We ran phonons alone in PBEsol, at 300 K on HfTi2Os3 (P4/mmm) and found that its mean free path of electrons at 300 K is 52.2 nm.